r²SCAN predicts that Al$_5$Ge (No. 65) has a mean Bader charge (Al) of 0.25 e and a mean Bader charge (Ge) of -1.25 e. r²SCAN gives Y10NiAl3 (P63/mmc) a states at the Fermi level per eV per atom of its element (Y 4d) of 0.77, a states at the Fermi level per eV per atom of its element (Ni 3d) of 0.25 and a states at the Fermi level per eV per atom of its element (Al 3p) of 0.31.